Simulation summary

Cr8Ru16CuAl7 in #225 was studied in r²SCAN, where its bulk modulus equals 228 GPa. ScCrF5 in #129 was studied in r2SCAN+U, where its net magnetic moment equals 0.00 μB per atom. Within r²SCAN, Sr2Zn2SiN4 in #62 is found to have a volume of 14.1 Å³ per atom. Fe2S3 in #36 was studied in HSE06, where its computed band gap equals 1.66 eV.